1. tetragonal FeNi₅Ga₂ in I4/mmm, #139: LDA (remark: doubtful: it includes the strain energy of another functional's geometry) energy of mixing from Fe3Ga and Ni3Ga in the Pm-3m structure 33.07 meV/atom